Computed values

gas-phase reaction SnH3Me → SnH2Me + H | ωB97M(2)//PBE0-D3(BJ) | bond dissociation enthalpy at 298 K 320.8 kJ mol⁻¹
gas-phase reaction Bi(tBu)3 → Bi(tBu)2 + tBu | ωB97M-V//PBE0-D3(BJ) (remark: not checked against measurements) | bond dissociation enthalpy at 298 K 166.7 kJ mol⁻¹ | Gibbs energy change on reaction at 298 K and 1 bar 101 kJ mol⁻¹ | Gibbs energy change on reaction at 500 K and 1 bar 57 kJ mol⁻¹ | Gibbs energy change on reaction at 700 K and 1 bar 13 kJ mol⁻¹
gas-phase reaction LaCp2(NiPr2) → LaCp2 + NiPr2 | r2SCAN-D4//PBE0-D3(BJ) (remark: not checked against measurements) | bond dissociation enthalpy at 298 K 325.8 kJ mol⁻¹
gas-phase reaction PH2Me → PH2 + Me | PBE0-D3(BJ) | bond dissociation enthalpy at 298 K 295.0 kJ mol⁻¹ | entropy of reaction at 298 K and 1 bar 149 J/(mol K)
gas-phase reaction InMe2(hfac) → InMe2 + hfac, hfac: hexafluoroacetylacetonato | ωB97M(2)//PBE0-D3(BJ) (remark: not checked against measurements) | bond dissociation enthalpy at 298 K 436.1 kJ mol⁻¹
gas-phase reaction NiCl2(NMe3) → NiCl2 + NMe3 | PBE0-D3(BJ) (remark: this method missed its lab check) | bond dissociation enthalpy at 298 K 130.5 kJ mol⁻¹ | entropy of reaction at 298 K and 1 bar 139 J/(mol K)
gas-phase reaction PH2(SH) → PH2 + SH | CCSD(T)//PBE0-D3(BJ) (remark: not checked against measurements) | bond dissociation enthalpy at 298 K 269.8 kJ mol⁻¹
gas-phase reaction BiCl2(NHtBu) → BiCl2 + NHtBu | PBE0-D3(BJ) (remark: not checked against measurements) | bond dissociation enthalpy at 298 K 211.7 kJ mol⁻¹ | entropy of reaction at 298 K and 1 bar 188 J/(mol K)